First-principles data

Q: What does DFT (r2SCAN) give for Ba$_{2}$ScO$_{3}$Cl (P4/nmm)?
A: The calculated volume deformation potential of the minimum direct band gap is 0.62 eV and the K is 69.1 GPa.